compound & space group & theory & result \\
\hline
InBa$_3$Cl$_3$F$_6$ & P6$_3$/m, no. 176 & r2SCAN meta-GGA & formation energy -3.41 eV/atom \\
AgBiCl6 & R-3 & HSE06 hybrid DFT & theoretical band gap 0.07 eV \\